[HSE06-D3(BJ)//r2SCAN+rVV10] amorphous SiO2 with 4.1 OH/nm², reaction [C6H4N3]* + Ru(tmm)(CO)3 → [C6H4N3]Ru(tmm)(CO)2* + CO (Ru(tmm)(CO)3 = tricarbonyl(trimethylenemethane)ruthenium) at a full inhibitor layer of benzotriazole (bound by benzotriazole + OH* → C6H4N3* + H2O; 2.1 per nm²), less one molecule per cell,, in-plane cell area 1.45 nm² (remark: not checked against measurements; one patch of a glass that a learned potential made; the reference layer relaxed to a lower form; the slab has a lower form): reaction energy with the products still adsorbed, referenced to the separated reactants = 0.68 eV, ΔEr for non-interacting reactants going to non-interacting products = 0.85 eV
[r2SCAN with semicore states] a-InGaZnO4 at a low density of 5.53 g/cm³, Zn atom (bonded to 4 O at 1.89 to 2.02 Å), defect-free, melt-quenched sample 7 (remark: such values missed their lab check; a learned potential made the glass): ⁶⁷Zn quadrupole coupling constant (C_Q) = 32.4 MHz
[rev-vdW-DF2] Au3 cluster adsorbed on clean GaAs(110), unreacted with the surface (remark: the same calculation in r2SCAN+rVV10 missed its lab check): energy of the heaped or upright form less the flat-lying form = 1.45 eV
[r2SCAN+rVV10] polar orthorhombic (Pca21) ZrO2 with Ti on 6.25% of the cation sites, (001) film at -2% biaxial strain, one quasi-random Zr30Ti2O64 cell, uniform polarization reversal with oxygen crossing the cation planes, through Pbcm (remark: not checked against measurements): switching barrier Eb = 102.0 meV per formula unit, total energy change on polarization reversal with the dopant configuration frozen = 0.1 meV per formula unit, Ps = ΔP/2 along the c axis = 64.5 μC/cm2
[harmonic transition-state theory on optB88-vdW//rev-vdW-DF2] the reaction AlH(CH3)2Cl* + TaCl4* → Al(CH3)2Cl* + TaHCl4* on Al-terminated Al3Ta(110) (remark: the same calculation in rev-vdW-DF2 missed its lab check on barriers; the barrier may be too low, as DFT didn't follow the whole path; a much lower path may exist): common logarithm of the rate constant of the back reaction in s⁻¹ per site, at 300 °C and unit coverages = 2.6
[rev-vdW-DF2] CH3NC(CH3)NCH adsorbed on Ru(10-15): net QTAIM charge on the adsorbate = -0.69 e, work-function difference between the surface with and without the adsorbate, one adsorbate per 1.35 nm² = -0.78 eV, maximum harmonic vibrational wavenumber of the adsorbate = 3047 cm^-1
[transition-state theory on ωB97M-V//r2SCAN+rVV10] amorphous Si3N4 with 4.3 NH2 and 4.3 NH per nm², reaction [C4H10O3Si]H* + MoO2Cl2 → [C4H10O3Si]MoO2Cl* + HCl at a full inhibitor layer of butyltrihydroxysilane (bound by Si(nBu)(OH)3 + NH2* → SiC4H11O3* + NH3; 3.4 per nm²), less one molecule per cell,, 1.16 nm² cell, gas at 10 Pa (remark: not checked against measurements; its edge-sharing tetrahedra may be unusually reactive; one patch of a glass that a learned potential made; the reference layer relaxed to a lower form; the slab has a lower form; with estimated vibrations): common logarithm of the forward reaction rate coefficient (per second, from the adsorbed state) at 400 °C = 3.4
[HSE06 on r2SCAN geometries] amorphous In-Ga-Zn oxide (In:Ga:Zn = 1:3:2), Ga atom (bonded to 4 O; 3.42 Å from the defect) at interstitial H (charge -1; as H on metal; nearest metals Ga at 1.6 Å, Ga at 2.5 Å, Zn at 2.8 Å, Zn at 2.9 Å and Zn at 3.4 Å) (remark: such values missed their lab check; a learned potential made the glass; usually not the lowest form at this charge; includes a lasting rearrangement of the glass): quadrupole interaction constant C_Q of the ⁷¹Ga nucleus = -9.3 MHz